DFT results

When I adsorbed on clean Ge(100)-p(2×2) with tilted dimers, 1.6 atoms/nm² (surface area of 1.28 nm² per cell) is calculated with r²SCAN+rVV10, the number of back bonds broken in the simulation cell is 0.